{"formula": "4H-carborundum", "case": "Si(C)–Si(C) pair, 4H polytype, charge +1, spin 1/2, on the hexagonal site of C and the hexagonal site of C, about Cs symmetry, nucleus: Si with 4 Si at 2.17 to 2.22 Å, part of the defect and with the most spin, mean of 2 alike", "xc": "r2SCAN on HSE06 geometries", "remark": "the isotropic part lacks core polarization", "A_iso(²⁹Si) [MHz]": -42.5, "A_dip(²⁹Si) (A∥ = A_iso + 2A_dip) [MHz]": -26.9}